First-principles data

Task: estimate the r2SCAN result for one impact of a neutral 15 eV He atom on bare (100) face of W (incident along the normal, on a line that passes 1.18 Å from W at the top and 1.37 Å from W 1.5 Å below the top, slab at 0 K, at the moment of the greatest force on the projectile) (remark: not checked against measurements; one trajectory, not a mean).
Answer: relative potential energy (reference: substrate at rest, projectile far from the surface) 11.16 eV

Q: What does LAK on r2SCAN geometries give for an In atom (bonded to 6 O; 3.62 Å from the defect) at interstitial H (charge +1; as a hydroxyl; nearest metals Zn at 2.2 Å, In at 2.6 Å, In at 2.7 Å, In at 2.8 Å and In at 2.9 Å) in amorphous oxide with a metal composition of In:Ga:Zn = 10:1:1 (remark: such values missed their lab check, which had only other elements; a learned potential made the glass)?
A: The ¹¹⁵In NQCC (C_Q) is 131 MHz.

Q: What does r2SCAN with semicore states give for an In atom (bonded to 6 O at 2.09 to 2.40 Å) in amorphous indium-gallium oxide (3:1 In:Ga) (pristine, quenched model 1) (remark: such values missed their lab check, which had only other elements; a learned potential made the glass)?
A: The ¹¹⁵In NQCC (C_Q) is 168 MHz.

Task: estimate the r2SCAN+rVV10 result for polar orthorhombic (Pca21) HfO2 with Ti on 6.25% of the cation sites ((111) film at -2% biaxial strain, one quasi-random Hf30Ti2O64 cell).
Answer: mass density 10.492 g cm⁻³ and effective polar optical phonon frequency 320 cm^-1

Task: estimate the PBEsol result for the Ni adatom on Al-terminated D513 Ni2Al3(0001) (ideal cut, lowest-energy termination) (remark: the same calculation in r2SCAN missed its lab check on pure metals' adatoms; this ideal face wouldn't be stable in equilibrium).
Answer: migration energy Em 1.55 eV and activation energy Q for diffusion, formation plus migration, at exact stoichiometry and 300 °C 2.38 eV

Q: What does r2SCAN+rVV10 give for one Kr atom in a-Si₄O₅N₂ (most stable site in a single supercell, center 3.17 Å from the nearest unperturbed host atom, shortest guest–host distance d(Kr–O) = 3.21 Å, static) (remark: a learned potential made the glass)?
A: The guest harm. vib. freq. (highest, glass fixed) is 90 cm^-1, the rigid-host harmonic frequency ω of guest mode 2 (in descending order of frequency) is 50 cm^-1 and the 3rd highest harmonic normal-mode frequency of the gas species with the glass network fixed is 30 cm^-1.

Q: What does PBEsol give for the band of the torsion of CH3 bonded to C (one mode per cell) at the reacting site after the step O-H* + Si(nPr)Cl3 → O-Si(nPr)Cl2* + HCl on α-cristobalite SiO2(101) with 4.9 single silanols per nm² (1.6 nm² cell) (remark: not checked against measurements; the product may have lower forms; less sure, as it couples to atoms that were held)?
A: The infrared band strength per cell for out-of-plane polarisation is 0.3 km/mol.

Q: What does RPBE give for Ru-substituting Ag at the [001] symmetric tilt Σ5 (310) grain boundary in CsCl-type RuAl (one solute per 0.84 nm² of boundary area) (remark: not checked against measurements)?
A: The Rice-Wang strengthening energy per solute atom (positive = strengthening, negative = embrittling), solute in its most stable site on either fracture surface is -1.08 eV.